* La2CrMnS6 [Fm-3m]: PBEsol energy of formation -1.27 eV/atom
* CaCu5-type YNi₅: RPBE (remark: doubtful: it includes the strain energy of another functional's geometry) energy of formation -0.29 eV/atom; vs experiment: formation enthalpy -204 kJ/mol (298 K, aluminium solution calorimetry)
* tetragonal CaIrO₂S [P4/mmm, no. 123]: MACE-MPA-0 (machine-learned potential) energy of formation -1.13 eV/atom
* Ni7Au6Ge2 [Fd-3m]: PBE energy of formation 0.02 eV/atom
* orthorhombic ordered GeS₀.₅Se₀.₅ [Pmm2, no. 25]: LDA energy of formation -0.27 eV/atom
* CdGeNAs [P3m1]: PBE energy of formation 0.14 eV/atom
* trigonal Sn₂S₂SeTe [P3m1, no. 156]: PET-OMat-S (machine-learned potential) (remark: doubtful: it includes the strain energy of another functional's geometry) energy of formation -0.23 eV/atom
* tetragonal PbBi₂ZrO₆ [I4̄2m, no. 121]: SevenNet-l3i5 (machine-learned potential) energy of formation -1.44 eV/atom
* tetragonal ScSr₂NbO₆ [P4/mmm, no. 123]: MACE-MPA-0 (machine-learned potential) energy of formation -3.18 eV/atom
* InGa2AlSe6 [R3]: revPBE+D3(BJ) energy of formation -0.53 eV/atom
* tetragonal Sr₂ZrTiO₆ [P4mm, no. 99]: PBEsol energy of formation -3.29 eV/atom
* orthorhombic BaPbZrHfO₆ [Pmmm, no. 47]: LDA (remark: doubtful: it includes the strain energy of another functional's geometry) energy of formation -3.23 eV/atom
* rhombohedral Y₂Sc₃Al₂N₇ [R3m, no. 160]: PBE (remark: doubtful: it includes the strain energy of another functional's geometry) energy of formation -1.57 eV/atom
* cubic ScGe₂TaO₆ [Fm3̄m, no. 225]: PW91 energy of formation -2.03 eV/atom
* tetragonal Ti₂Cd [I4/mmm, no. 139]: TPSS energy of formation -0.08 eV/atom
* rhombohedral Al₂NP [R3m, no. 160]: MACE-MPA-0+D3(BJ) (machine-learned potential) energy of formation -0.81 eV/atom
* rhombohedral AlGaO₃ [R3c, no. 161]: SevenNet-l3i5 (machine-learned potential) energy of formation -2.41 eV/atom
* tetragonal Pb₂HfRuO₆ [P4mm, no. 99]: PBE energy of formation -1.69 eV/atom
* orthorhombic CsPbSnF₅ [Fmmm, no. 69]: LDA energy of formation -2.63 eV/atom
* monoclinic SnGeSi₁₀ [Cm, no. 8]: r²SCAN energy of formation 0.07 eV/atom
* cubic ordered PtIn₁.₂₅Ga₀.₇₅ [P4̄3m, no. 215]: MACE-MPA-0 (machine-learned potential) energy of formation -0.50 eV/atom
* Ru2CoPtSi8 [R3m]: r²SCAN (remark: doubtful: it includes the strain energy of another functional's geometry) energy of formation -0.35 eV/atom
* BiGe2SbSe5 [P3m1]: LDA (remark: doubtful: it includes the strain energy of another functional's geometry) energy of formation -0.26 eV/atom
* CuFeBr4 [Cmmm]: PBEsol energy of formation -0.50 eV/atom